Computed values

Q: What does r²SCAN+rVV10 give for an O vacancy near the SiO2/4H-SiC interface on the polar basal-plane faces (0.9 Å into the amorphous SiO2 from interface 1, the Si face, (0001), of 4H-SiC against SiO2, total charge 0, reaction: Si-Si + H2O → Si-OH + H-Si) (remark: one path at one site in one model; the bonds that change differ from those named; an end point may not be fully relaxed; not checked against measurements)?
A: The E_IS − E(site⁰) − E(H2O, gas) is -0.61 eV and the final-state energy, E_FS, with the bare neutral site and H2O in the gas phase as the energy zero is -0.81 eV.

Task: estimate the detailed balance with unit sticking on r²SCAN+rVV10//rev-vdW-DF2 result for CpH/Ru(0001) (remark: the same calculation in rev-vdW-DF2 missed its lab check on binding energies).
Answer: log10(k_des/s⁻¹) at 200 °C -11.0, log10(k_des/s⁻¹) at 300 °C -6.0 and log10(k_des/s⁻¹) at 400 °C -2.5